DFT results

* low-density amorphous InGaZnO4 (4.75 g/cm³), Ga atom (bonded to 4 O; 3.03 Å from the defect) at an O vacancy holding one H (charge -1; as H on metal; the missing O was bonded to 2 In and 1 Ga; nearest metals Ga at 1.8 Å, In at 2.2 Å, Zn at 2.7 Å, Ga at 3.0 Å and In at 3.2 Å): DFT-r2SCAN (remark: such values missed their lab check; a learned potential made the glass; it may ionize in a larger cell; metals trap two of the electrons, and in HSE06 such forms are almost never as stable as charge +1) ⁷¹Ga NMR quadrupolar coupling parameter C_Q 15.3 MHz, quadrupole asymmetry parameter η 0.62
* amorphous Ga2O3, Ga atom (neighbours O at 1.88, 1.91, 1.97 and 2.35 Å; H at 1.54 Å; nearest metal Ga at 3.08 Å; 1.54 Å from the defect) at an O vacancy holding one H (charge -1; as H on metal; the missing O was bonded to 3 Ga; nearest metals Ga at 1.7 Å, Ga at 1.9 Å, Ga at 2.3 Å, Ga at 3.4 Å and Ga at 3.6 Å): HSE06 on r²SCAN geometries (remark: such values missed their lab check; a learned potential made the glass; metals trap two of the electrons, and in HSE06 such forms are almost never as stable as charge +1; the sign means little, as η is near 1) ⁷¹Ga NMR quadrupolar coupling parameter C_Q -32.8 MHz, quadrupole asymmetry parameter η 0.91
* amorphous In-Ga-Zn oxide (In:Ga:Zn = 5:1:3), Ga atom (bonded to 4 O; 3.18 Å from the defect) at an O vacancy holding one H (charge +1; as H on metal; the missing O was bonded to 1 Ga and 2 Zn; nearest metals Ga at 1.9 Å, Zn at 2.0 Å, Zn at 2.3 Å, In at 3.0 Å and Ga at 3.4 Å): DFT-r2SCAN (remark: such values missed their lab check; a learned potential made the glass) ⁷¹Ga NMR quadrupolar coupling parameter C_Q -12.2 MHz, quadrupole asymmetry parameter η 0.49
* a-In–Ga–Zn–O with cation ratio In:Ga:Zn = 1:3:2, Ga atom (bonded to 5 O at 1.85 to 2.03 Å), quenched structure 7, no defects: DFT-r2SCAN (remark: such values missed their lab check; a learned potential made the glass) ⁷¹Ga NMR quadrupolar coupling parameter C_Q 5.2 MHz, quadrupole asymmetry parameter η 0.75